DFT results

| crystal | symmetry | system | theory | remark | result |
|---|---|---|---|---|---|
| GaAl$_2$As$_3$ (gallium aluminum arsenide) | Cc, #9 | (010) surface, terminated by GaAlAs$_2$ over Al$_2$As$_2$, from the bulk band edges | HSE | - | valence band maximum below the vacuum level 5.65 eV |
| RuIn3 | P42/mnm | (001) surface, ending in In over In | r²SCAN | - | electron work function 3.66 eV |
| Si | - | Li–Ge complex ($\mathrm{Li_{i}}$–$\mathrm{Ge_{Si}}$) | HSE | - | association energy for $\mathrm{Ge_{Si}}$ (q = 0) + $\mathrm{Li_{i}}$ (q = +1) ⇌ ($\mathrm{Ge_{Si}}$-$\mathrm{Li_{i}}$) (q = +1) (energy cost of separating the pair) 0.02 eV |
| Cd2 Se1 Te1 | I-42d, #122 | vanadium substituting for Cd | HSE | - | E(0/1+) - E$_{VBM}$ 0.88 eV; E$_{CBM}$ - E(0/1+) 0.59 eV |
| Se1 Te1 Zn2 | Cm, #8 | Al substituting for Zn ($\mathrm{Al_{Zn}}$), site 2a at 0 0 0 | r2SCAN+rVV10 with HSE06 band edges | - | E(0/1+) - E$_{VBM}$ 2.08 eV; E$_{CBM}$ - E(0/1+) 0.02 eV |
| Be$_{0.875}$Zn$_{0.125}$SiN$_2$ | Pna2$_1$, #33 | randomly substituted solid solution | HSE | - | calculated bandgap energy 6.39 eV |
| As4 Cd1 Mg1 Si2 | I-4, #82 | Li substituting for Mg ($\mathrm{Li_{Mg}}$) | r2SCAN with HSE06 band edges | - | E(1-/0) - E$_{VBM}$ 0.03 eV; E$_{CBM}$ - E(1-/0) 1.85 eV |
| Pb$_5$ZrTi$_4$O$_{15}$ (lead zirconium titanium oxide) | Cmm2, #35 | (150) surface, terminated by Pb$_5$O$_5$ over ZrTi$_4$O$_{10}$, from the bulk band edges | r²SCAN | - | valence band maximum below the vacuum level 4.85 eV |
| Ba$_2$LaTaO$_6$ (barium lanthanum tantalum oxide) | P2$_1$/c, #14 | K substituting for Ba ($\mathrm{K_{Ba}}$) | r2SCAN with HSE06 band edges | - | photoluminescence linewidth at 300 K for recombination of a conduction-band electron with the defect in charge state 0 0.73 eV |
| m-HfO$_2$ | - | interstitial Ti atom ($\mathrm{Ti_{i}}$), in the growth that favours it most | r2SCAN with HSE06 band edges | - | formation energy at the VBM for charge state +4 -9.98 eV; formation energy at the VBM for charge state +3 -7.70 eV; formation energy at the VBM for charge state +2 -4.60 eV; formation energy at the VBM for charge state 0 4.05 eV; formation energy at the VBM for charge state -1 9.00 eV; formation energy at the VBM for charge state -2 14.32 eV |
| Bi2Se3 | P21/m | (10-1) surface, ending in Se over Se and Bi | r2SCAN+rVV10 | - | outward shift δz of outer Se atoms with respect to mid-slab 0.02 angstrom |
| NiV$_2$S$_4$ (nickel vanadium sulfide) | C2/m, #12 | neutral S vacancy ($\mathrm{Vac_{S}}$), site 4i at 0.37 0 0.02, S-rich | r²SCAN | - | energy of formation with atoms fixed at their unrelaxed positions 2.85 eV; ΔM$_{net}$ 2 μ_B |
| CaGeO$_3$ perovskite | Pnma, #62 | interstitial H atom ($\mathrm{H_{i}}$) | HSE | - | E(0/1+) - E$_{VBM}$ 3.86 eV; E$_{CBM}$ - E(0/1+) 0.02 eV |
| C15 ZrZn$_2$(100) slab | - | terminated by half a layer of Zn over Zr | r²SCAN | - | μ$_{loc}$ (topmost Zr atoms) 0.52 μ_B |
| BiGaF$_6$ (bismuth gallium fluoride) | R-3, #148 | (01-12) surface, terminated by F over 2 F, from the bulk band edges | HSE | - | valence band maximum below the vacuum level 9.35 eV |
| monoclinic GeP | C2/m, #12 | P vacancy ($\mathrm{V_{P}}$), site 4i at 0.34 0 0.95 | r2SCAN+rVV10 with HSE06 band edges | further charges may be stable | unpaired electron count at charge 0 1; unpaired electron count at charge -1 0.00; unpaired electron count at charge -2 1 |
| B1 Ga7 N8(021) slab | Cm, #8 | terminated by N over Ga$_4$N$_3$, from the bulk band edges | r²SCAN | - | valence band maximum below the vacuum level 5.18 eV |
| GaAl$_3$N$_4$ (gallium aluminum nitride) | Pmn2$_1$, #31 | (010) surface, terminated by GaAlN$_2$ over Al$_2$N$_2$ | r²SCAN | - | outward shift δz of outer N atoms with respect to mid-slab -0.05 angstrom; outward shift δz of outer Al atoms with respect to mid-slab -0.26 angstrom; outward shift δz of outer Ga atoms with respect to mid-slab -0.26 angstrom |
| intermetallic CaMnBi$_2$ | P4/nmm, #129 | As as a dilute alloying solute | r2SCAN+rVV10 | it replaces Bi; with a chemical potential of -0.12 eV for the replaced atom | solution energy referenced to the solute's elemental chemical potential -0.94 eV |
| CuAuF$_4$ (copper gold fluoride) | P-1, #2 | (001) surface, terminated by Au over F, from the bulk band edges | r²SCAN | - | valence band maximum below the vacuum level 7.34 eV |
| CdBeSe$_2$ (cadmium beryllium selenide) | Pna2$_1$, #33 | Ni substituting for Cd ($\mathrm{Ni_{Cd}}$) | r2SCAN with HSE06 band edges | further charges may be stable | E(0/1+) - E$_{VBM}$ 0.18 eV; E$_{CBM}$ - E(0/1+) 2.63 eV; E(1-/0) - E$_{VBM}$ 1.89 eV; E$_{CBM}$ - E(1-/0) 0.92 eV |
| cubic Laves phase HfCr$_2$(110) slab | - | terminated by half a layer of Cr over HfCr | r²SCAN | - | μ$_{loc}$ (topmost Cr atoms) 3.53 μ_B |
| As1 O1 Y1 Zn1 | P4/nmm, #129 | As antisite on the O site ($\mathrm{As_{O}}$) | r2SCAN with HSE06 band edges | - | zero-phonon line for hole capture in charge state -1 1.13 eV; relaxation energy E$_{rel}$ (hole capture, initial charge -1) 0.73 eV |
| alpha-Al$_2$O$_3$ | - | O–Y complex ($\mathrm{O_{i}}$–$\mathrm{Y_{Al}}$) | PBE0 | - | E(1+/2+) - E$_{VBM}$ 0.62 eV; E(0/1+) - E$_{VBM}$ 1.56 eV |
| intermetallic Zr$_2$Ni$_7$(110) slab | C2/m, #12 | terminated by Zr over Ni and Ni and, on the other side, terminated by Ni over Zr, Ni and Ni | r²SCAN | - | mean surface energy γ 2.49 J/m^2; mean tensile surface stress τ (in-plane average) 1.4 N/m |
| ScGa$_3$N$_4$ (scandium gallium nitride) | Cm, #8 | O substituting for N ($\mathrm{O_{N}}$), site 2a at 0.56 0 0.24 | r2SCAN with HSE06 band edges | - | E(0/1+) - E$_{VBM}$ 3.36 eV; E$_{CBM}$ - E(0/1+) 0.02 eV |
| Cs$_3$CeHo$_2$Te$_6$ (cesium cerium holmium telluride) | C2/m, #12 | neutral Te vacancy ($\mathrm{V_{Te}}$), site 4i at 0.22 0 0.69, Te-rich | r2SCAN+rVV10 | - | formation enthalpy 4.31 eV |
| wurtzite ZnO | P63mc | vacancy of Zn next to a vacancy of Zn | HSE | - | metastable E(3-/2-) - E$_{VBM}$ 1.57 eV; metastable E$_{CBM}$ - E(3-/2-) 0.96 eV |
| Pd$_5$ZnP (palladium zinc phosphide) | P4/mmm, #123 | (100) surface, terminated by half a layer of Pd$_2$Zn over Pd$_3$P | r²SCAN | - | surface energy 1.56 J/m^2 |
| IrF5 | C2/c | (100) surface, ending in F over F and IrF | r2SCAN+rVV10 | - | outward shift δz of outer F atoms with respect to mid-slab 0.00 angstrom |
| Fe$_3$Ge$_4$ (iron germanide) | C2/m, #12 | (010) surface, terminated by Fe$_3$Ge$_4$ over Fe$_3$Ge$_4$ | r²SCAN | - | surface energy 1.42 J/m^2 |
| intermetallic Y$_2$Pd$_2$In(110) slab | P4/mbm, #127 | terminated by half a layer of In over Y | r²SCAN | - | direction-averaged surface stress (tensile positive) 1.0 N/m |